{"compound": "La3Ni2TaO9 (lanthanum nickel tantalum oxide)", "space_group": "P-3m1, no. 164", "method": "r²SCAN+U", "density [g/cm³]": 7.62, "energy above competing phases [meV/atom]": 87}
{"compound": "K2FeAuF6 (potassium iron gold fluoride)", "space_group": "Fm-3m, no. 225", "method": "DFT (r2SCAN)", "magnetisation μ0M in r2SCAN [T]": 0.00}
{"compound": "Al3PSe3", "space_group": "Pm, no. 6", "method": "DFT (r2SCAN)", "formation energy [eV/atom]": -0.9}
{"compound": "GeBr", "space_group": "P-3m1, no. 164", "system": "start: r²SCAN", "method": "G0W0@r²SCAN", "least direct gap by G0W0 from r2SCAN [eV]": 1.07, "excess of the least direct gap over the band gap by G0W0 from r2SCAN [eV]": 0.00}